{"compound": "K2UTe3", "space_group": "C2/m", "method": "hybrid DFT (HSE06)", "calculated band gap E_g [eV]": 2.05}
{"compound": "MgZrCuAu", "space_group": "#216", "method": "DFT (r2SCAN)", "calculated band gap E_g [eV]": 0.00}
{"compound": "MgPt₄ZnAl₂", "space_group": "#166", "method": "DFT (r2SCAN)", "calculated band gap E_g [eV]": 0.00}
{"compound": "Ca3Ge2As4", "space_group": "P21/c", "method": "hybrid DFT (HSE06)", "calculated band gap E_g [eV]": 1.22}
{"compound": "Ag₃TeS₄", "space_group": "#31", "method": "r2SCAN+rVV10", "calculated band gap E_g [eV]": 0.00}
{"compound": "Hg₂CdO₂(SO₄)", "space_group": "#2", "method": "hybrid DFT (HSE06)", "calculated band gap E_g [eV]": 3.10}
{"compound": "Ca₂RhF₈", "space_group": "#12", "method": "hybrid DFT (HSE06)", "calculated band gap E_g [eV]": 2.23}
{"compound": "TlLuSe2", "space_group": "R-3m", "method": "hybrid DFT (HSE06)", "calculated band gap E_g [eV]": 1.46}
{"compound": "Sr₂ZnSb₂", "space_group": "#72", "method": "hybrid DFT (HSE06)", "calculated band gap E_g [eV]": 0.43}
{"compound": "potassium orthogermanate", "space_group": "#2", "method": "hybrid DFT (HSE06)", "calculated band gap E_g [eV]": 4.54}
{"compound": "Sr₁₂Ti₈O₂₇", "space_group": "#2", "method": "r2SCAN+U", "calculated band gap E_g [eV]": 0.32}
{"compound": "Ba₃La₇Cr₇Ti₃O₃₀", "space_group": "#1", "method": "hybrid DFT (HSE06)", "calculated band gap E_g [eV]": 3.34}
{"compound": "SmHCl₂", "space_group": "#160", "method": "r2SCAN+rVV10", "remark": "4f levels left out", "calculated band gap E_g [eV]": 4.64}
{"compound": "CaLa₄Y₅", "space_group": "#12", "method": "DFT (r2SCAN)", "calculated band gap E_g [eV]": 0.00}
{"compound": "BaSrNp₂O₆", "space_group": "#65", "method": "r2SCAN+U", "calculated band gap E_g [eV]": 2.27}
{"compound": "PrPtF₇", "space_group": "#14", "method": "hybrid DFT (HSE06)", "remark": "4f levels left out", "calculated band gap E_g [eV]": 4.75}
{"compound": "ordered Ge₀.₇₅Si₀.₂₅Te", "space_group": "#31", "method": "hybrid DFT (HSE06)", "calculated band gap E_g [eV]": 0.48}
{"compound": "PtGeSe4", "space_group": "C2/m", "method": "hybrid DFT (HSE06)", "calculated band gap E_g [eV]": 0.99}
{"compound": "(HNO₃)(XeF₂)", "space_group": "#62", "method": "hybrid DFT (HSE06)", "calculated band gap E_g [eV]": 4.66}
{"compound": "La4As3P", "space_group": "Cmmm", "method": "hybrid DFT (HSE06)", "calculated band gap E_g [eV]": 0.00}
{"compound": "AgS", "space_group": "P63/mmc", "method": "hybrid DFT (HSE06)", "calculated band gap E_g [eV]": 0.00}
{"compound": "Tl₂PbCeSe₄", "space_group": "#10", "method": "hybrid DFT (HSE06)", "calculated band gap E_g [eV]": 0.66}
{"compound": "CuCr₂WO₈", "space_group": "#65", "method": "hybrid DFT (HSE06)", "calculated band gap E_g [eV]": 0.07}
{"compound": "Si₂C₂H₃Cl₅", "space_group": "#2", "method": "hybrid DFT (HSE06)", "calculated band gap E_g [eV]": 6.45}